Calculated properties

bulk ZnF2 (P42/mnm), etch reaction ZnF2(s) + 2 Htfac(g) → Zn(tfac)2(g) + 2 HF(g) (tfac = trifluoroacetylacetonate); RPBE//r2SCAN+rVV10 (remark: only r2SCAN+rVV10 has a lab check's verdict); overall reaction energy per atom removed: 0.71 eV
5-coordinated surface site of ScF3 (100), reaction Sc* + 3 F* + 2 N2H4(g) → Sc vacancy + ScF3(N2H4)2(g) at a top Sc atom (originally bonded to 5 F), 1.62 nm² cell; r2SCAN+rVV10 (remark: not checked against measurements; includes a rearrangement of the surface; the vacancy's form may be peculiar to r2SCAN+rVV10); overall reaction energy per atom removed: 2.67 eV
amorphous form of HfOF2, reaction Hf* + 4 F* + Ga(NMe2)3(g) → Hf vacancy + HfF3(NMe2)(g) + GaF(NMe2)2(g) at a top Hf atom (originally bonded to 6 F), 1.39 nm² cell; rev-vdW-DF2//r2SCAN+rVV10 (remark: r2SCAN+rVV10 missed its lab check on which materials etch; one site of one small amorphous model); overall reaction energy per atom removed: 2.62 eV
CaF2(111), reaction Ca* + 2 F* + HI(g) → Ca vacancy + CaFI(g) + HF(g) at a top Ca atom (originally bonded to 7 F), 1.52 nm² cell; RPBE//r2SCAN+rVV10 (remark: r2SCAN+rVV10 missed its lab check on which materials etch); overall reaction energy per atom removed: 4.45 eV
fluorinated α-Al2O3(0001), with 15.3 F per nm², reaction Al* + 3 F* + 3 CF3COOH(g) → Al vacancy + Al(CF3COO)3(g) + 3 HF(g) at a top Al atom (originally bonded to 3 O and 3 F), 1.37 nm² cell; ωB97M-V//r2SCAN+rVV10 (remark: r2SCAN+rVV10 missed its lab check on which materials etch); overall reaction energy per atom removed: 4.62 eV
bulk PbF2 (Fm-3m), etch reaction PbF2(s) + 2 HI(g) → PbI2(g) + 2 HF(g); rev-vdW-DF2//r2SCAN+rVV10 (remark: only r2SCAN+rVV10 has a lab check's verdict); overall reaction energy per atom removed: 0.98 eV
F-terminated m-ZrO2(-111) (18.0 F nm⁻²), reaction Zr* + 4 F* + 2 pyridine(g) → Zr vacancy + ZrF4(py)2(g) (py = pyridine) at a top Zr atom (originally bonded to 6 F; already out on the surface, 6.4 Å from its lattice site), in a rebuilt form of the surface, 1.33 nm² cell; r2SCAN+rVV10 (remark: not checked against measurements; the surface has many rebuilt forms, and lower ones may exist; the surface is metastable, as it has a lower form); overall reaction energy per atom removed: 0.38 eV
crystalline SrF2 (Fm-3m), etch reaction SrF2(s) + CO(g) → SrF2(CO)(g); rev-vdW-DF2//r2SCAN+rVV10 (remark: only r2SCAN+rVV10 has a lab check's verdict); overall reaction energy per atom removed: 3.89 eV
fluorinated bixbyite In2O3(111), with 3.4 F per nm², reaction In* + 3 F* + 2 H2O(g) → In vacancy + InF(OH)2(g) + 2 HF(g) at a top In atom (originally bonded to 3 O and 3 F), 1.78 nm² cell; r2SCAN+rVV10 (remark: this method missed its lab check on which materials etch); overall reaction energy per atom removed: 7.16 eV
CdF2(111), reaction Cd* + 2 F* + 2 HBr(g) → Cd vacancy + CdBr2(g) + 2 HF(g) at a top Cd atom (originally bonded to 7 F), 1.50 nm² cell; HSE06-D3(BJ)//r2SCAN+rVV10 (remark: r2SCAN+rVV10 missed its lab check on which materials etch); overall reaction energy per atom removed: 1.84 eV
clean (0001)-oriented surface of La2O3 in the hexagonal phase, reaction La* + 3 HCl(g) + PMe3(g) → La vacancy holding 3 H + LaCl3(PMe3)(g) at a top La atom (originally bonded to 6 O), 1.20 nm² cell; RPBE//r2SCAN+rVV10 (remark: not checked against measurements); overall reaction energy per atom removed: -2.53 eV
crystalline SnF4 (I4/mmm), etch reaction SnF4(s) + 2 H(Me2amd)(g) → SnF2(Me2amd)2(g) + 2 HF(g) (Me2amd = N,N'-dimethylacetamidinate); RPBE//r2SCAN+rVV10 (remark: only r2SCAN+rVV10 has a lab check's verdict); overall reaction energy per atom removed: 0.11 eV
LaF3(0001), reaction La* + 3 F* + 3 Hacnac(g) → La vacancy + La(acnac)3(g) + 3 HF(g) (acnac = 4-iminopent-2-en-2-olate) at a top La atom (originally bonded to 9 F), 1.33 nm² cell; ωB97M-V//r2SCAN+rVV10 (remark: r2SCAN+rVV10 missed its lab check on which materials etch); overall reaction energy per atom removed: 6.73 eV
MnCl2(10-14), reaction Mn* + 2 Cl* + 2 CH3OH(g) → Mn vacancy + Mn(OCH3)2(g) + 2 HCl(g) at a top Mn atom (originally bonded to 5 Cl), 1.58 nm² cell; RPBE//r2SCAN+rVV10 (remark: r2SCAN+rVV10 missed its lab check on which materials etch); overall reaction energy per atom removed: 2.76 eV
crystalline AlF3 (R-3c), etch reaction AlF3(s) + 2 H2O(g) → AlF(OH)2(g) + 2 HF(g); rev-vdW-DF2//r2SCAN+rVV10 (remark: only r2SCAN+rVV10 has a lab check's verdict); overall reaction energy per atom removed: 3.74 eV
fluorinated rutile SnO2(110) (9.3 F/nm²), reaction Sn* + 4 F* + 4 HCOOH(g) → Sn vacancy + Sn(HCOO)4(g) + 4 HF(g) at a top Sn atom (originally bonded to 5 O and 1 F), 1.29 nm² cell; HSE06-D3(BJ)//r2SCAN+rVV10 (remark: r2SCAN+rVV10 missed its lab check on which materials etch; sensitive to the slab's thickness); overall reaction energy per atom removed: 5.44 eV